DFT (PBEsol) run on KRhSe2 (space group R3m) finished: lowest optical phonon at the zone centre (negative if imaginary) = 98.98 cm⁻¹, mean lattice thermal conductivity at 300 K = 5.626 W/(m K), lattice thermal conductivity across the c axis at 300 K = 7.414 W/(m K), lattice thermal conductivity along the c axis at 300 K = 2.049 W/(m K), mean lattice thermal conductivity at 300 K with a single isotope of each element = 5.731 W/(m K)